First-principles data

| crystal | symmetry | case | theory | remark | result |
|---|---|---|---|---|---|
| IrPtB4 | Pmm2 | - | vdW-DF2 | doubtful: it includes the strain energy of another functional's geometry | IrB2–PtB2 mixing energy (Pmmn endmembers as reference) 17.10 meV atom⁻¹ |
| HfNb11 | C2/m, monoclinic | Hf_Nb× center (site 2 of 5), simulation box of 36 atoms | r2SCAN | - | average outward displacement of the defect's nearest neighbors 0.087 angstrom; largest displacement magnitude among host-lattice atoms 0.131 angstrom |
| Ga3TeSeS | Cm, monoclinic | 2D sheet, thickness of 2 layers | r2SCAN+D3(BJ) | doubtful | EA 3.54 eV |
| TiNbSi2As2 | P4mm, tetragonal | Mo_Ti center, sublattice concentration 1/4 | PBEsol | - | electronic DOS in a window of about ±0.4 eV centered on the Fermi energy 0.279 states/eV per atom |
| TaWMo3N5 | P3m1, trigonal | Hf_W center, sublattice concentration 1/4 | OFR2 | - | electronic DOS in a window of about ±0.4 eV centered on the Fermi energy 0.454 states/eV per atom |
| SrCaNI | P-6m2, hexagonal | V_I× center (next to 6 Sr), 32-atom cell, μi = μi(pure element) | vdW-DF-cx | doubtful: it includes the strain energy of another functional's geometry | E_form 4.58 eV |
| PtCuAl | F-43m, cubic | (1 1 0) face, 10.2-Å-thick slab | vdW-DF3-opt1 | - | electronic DOS in a window of about ±0.2 eV centered on the Fermi energy 0.354 states/eV per atom |
| MgLu2TiO6 | R-3, rhombohedral | - | r2SCAN | doubtful | average electron effective mass 2.81 m₀ |
| BaLaFeO4 | I4mm, tetragonal | (1 0 0) face, 7.5-Å-thick slab | HISS | doubtful: this k-mesh is coarse for a metal | EA 1.69 eV |
| CaYRh4Ge4 | Cmmm, orthorhombic | Ir_Rh center, sublattice concentration 1/12 | LDA | - | electronic DOS in a window of about ±0.4 eV centered on the Fermi energy 0.447 states/eV per atom |
| Hf2SnSe4Te2 | P3m1, trigonal | In_Hf center (next to 3 Se and 3 Te), sublattice concentration 1/8 | r2SCAN | - | electronic DOS in a window of about ±0.4 eV centered on the Fermi energy 0.182 states/eV per atom |
| LaRh2B2N | I4/mmm, tetragonal | - | PBEsol | - | lowest zone-center optical phonon frequency (negative if imaginary) 116.3 cm⁻¹ |
| GdTaO4 (gadolinium tantalate) | P2/c, monoclinic | Cr_Ta center, sublattice concentration 1/4 | HSE06 | doubtful: it includes the strain energy of another functional's geometry | substitution energy 5.79 eV |
| LaNi2GeSb | P4/nmm, tetragonal | - | PBEsol+DMFT | - | theoretical band gap 0.00 eV |
| Cu9Zn2Ge | P4/mmm, tetragonal | - | LDA | - | electronic DOS in a window of about ±0.4 eV centered on the Fermi energy 0.281 states/eV per atom |
| LaScCu4 | P6/mmm, hexagonal | (10-10) face, 3.7-Å-thick slab | HSE06 | doubtful: it includes the strain energy of another functional's geometry | surface energy γ 1.35 J/m2 |
| CsSrSb | P4/nmm, tetragonal | - | PBEsol | doubtful | orientationally averaged effective hole mass (harmonic average) 0.951 m₀ |
| Ga2MnWO8 | Cmmm, orthorhombic | H_i× center, simulation box of 24 atoms | LDA | - | total spin moment ms of the cell 5.005 μ_B; maximum local spin moment 2.577 μ_B |
| CuCNS | P63mc | Hf substituting for Cu, 1 in 8 | HSE06 | - | substitution energy 2.43 eV |
| Sc4Cu3Ag3 | Amm2, orthorhombic | - | r2SCAN | - | formation energy per atom -0.23 eV atom⁻¹ |
| Cr2ZrS4 | C2/m, monoclinic | (0 0 1) face, 5.4-Å-thick slab | r2SCAN | - | net spin moment 0.57 μ_B/atom |
| Ba2CaTeO6 | - | thin film exposing the (110) face, around 12 Å in thickness | HSE06 | - | valence band maximum below the vacuum level 6.41 eV |
| GaAl2N2P | P3m1, trigonal | - | optB86b-vdW | - | electronic DOS in a window of about ±0.4 eV centered on the Fermi energy 0.084 states/eV per atom |
| Cs4In2SeCl9 | I4/mmm, tetragonal | intermediate pair | HSE06 | - | total spin moment ms of the cell 2 μ_B; maximum local spin moment 0.628 μ_B |
| Sc5ZrP6 | C2/m, monoclinic | - | PBEsol | - | elastic Debye temperature θD 546.8 K |
| MoIrSi | Pnma | - | r2SCAN | - | lattice parameter a 6.201 angstrom; b lattice parameter 3.856 angstrom; c 7.082 angstrom |
| La2CoGe2 | C2/m, monoclinic | - | r2SCAN | - | lattice parameter a 11.20 angstrom; b lattice parameter 4.203 angstrom; c 11.11 angstrom; crystal density 6.897 g/cm³; avg. NN distance rNN 2.662 angstrom; lattice parameter β (conventional cell) 117.4 ° |
| Sr2MgAu4Si3 | P-4m2, tetragonal | V_Mg× center, 40-atom cell, μi = μi(pure element) | HSE06 | doubtful: it includes the strain energy of another functional's geometry | E_form 0.63 eV |
| SnPtS2Se2 | Cm, monoclinic | 2D sheet, 1L | r2SCAN+D3(BJ) | doubtful | valence band maximum below the vacuum level 5.70 eV |
| Zr4CuSe4S4 | F-43m, cubic | - | SevenNet-l3i5 (machine-learned potential) | without LO-TO splitting | highest Γ-point phonon frequency 338 cm⁻¹ |
| TiAl2 | I4/mmm | neutral Ti-on-Al antisite, 27-atom cell | PBEsol | - | electronic DOS in a window of about ±0.4 eV centered on the Fermi energy 0.674 states/eV per atom |
| La2Pd2O5 | P4_2/m, tetragonal | (1 1 0) face, 9.4-Å-thick slab | HSE06 | - | EA 1.81 eV |